According to DFT-r2SCAN, the (101) surface of WNi4 (space group I4/m) (no spin) has a work function of 4.74 eV.

At the DFT-r2SCAN level, a monoclinic Fe7Al(201) slab (space group C2/m, monoclinic) shows a work function of 4.74 eV.

At the DFT-r2SCAN level, the (0001) surface of MnFeCo (space group P-3m1) shows a work function of 3.70 eV.

According to DFT-r2SCAN, a hexagonal WRe2Os2C2(10-10) slab (space group P63/mmc, hexagonal) has a work function of 5.10 eV.

According to DFT-r2SCAN, a rhombohedral Fe8Si(3-2-12) slab (space group R-3, rhombohedral) has a work function of 4.05 eV.

According to DFT-PBEsol, a tetragonal MnTh2N4(114) slab (space group I4/mmm, tetragonal) has a work function of 3.00 eV.

According to DFT-r2SCAN, a tetragonal FePd2Ga7(211) slab (space group I4/mmm, tetragonal) has a work function of 4.27 eV.

At the DFT-r2SCAN level, an orthorhombic MnCoB(101) slab (space group Pnma, orthorhombic) shows a work function of 4.21 eV.